{"formula": "Hf2TiS5Se", "case": "two-dimensional crystal", "xc": "sX-LDA", "valence band maximum below the vacuum level [eV]": 6.64}
{"formula": "In2Te5(II)", "sg": "C2/c", "case": "sheet, 1 layer", "xc": "r2SCAN+D3(BJ)", "valence band maximum below the vacuum level [eV]": 5.21}
{"formula": "Fr2NaAsBr6(1 1 0) slab", "sg": "Fm-3m", "case": "15.6 Å thick layer", "xc": "HSE12", "valence band maximum below the vacuum level [eV]": 6.85}
{"formula": "BSe", "sg": "Fmm2", "case": "two-dimensional crystal, 3 monolayers", "xc": "rVV10", "valence band maximum below the vacuum level [eV]": 5.39}
{"formula": "Ga5P2As2Sb(1 0 0) slab", "sg": "C2", "case": "8.9 Å thick layer", "xc": "HISS", "valence band maximum below the vacuum level [eV]": 5.15}
{"formula": "CdZn3S2Te2(11-20) slab", "sg": "P3m1", "case": "10.3 Å thick layer", "xc": "r2SCAN+SOC", "valence band maximum below the vacuum level [eV]": 5.45}
{"formula": "ZnSiSb2(1 1 0) slab", "sg": "I-42d", "case": "10.7 Å thick layer", "xc": "DFT (LDA)", "valence band maximum below the vacuum level [eV]": 4.87}
{"formula": "Mg2Cd2S3Se(0 1 0) slab", "sg": "Cm", "case": "4.1 Å thick layer", "xc": "DFT-PBEsol", "valence band maximum below the vacuum level [eV]": 6.31}
{"formula": "LiNbO2(11-20) slab", "sg": "R3m", "case": "8.7 Å thick layer", "xc": "DFT-PBEsol", "valence band maximum below the vacuum level [eV]": 3.07}
{"formula": "Na2TlNbO4(1 0 0) slab", "sg": "I-42m", "case": "11.8 Å thick layer", "xc": "DFT-r2SCAN", "valence band maximum below the vacuum level [eV]": 6.43}
{"formula": "Sc4C2SSe", "sg": "P-6m2", "case": "(11-20) surface, 6.9 Å film", "xc": "DFT-PBEsol", "valence band maximum below the vacuum level [eV]": 4.09}
{"formula": "SrScIn(1 0 0) slab", "sg": "P4/nmm", "case": "12.3 Å thick layer", "xc": "DFT (LDA)", "valence band maximum below the vacuum level [eV]": 2.72}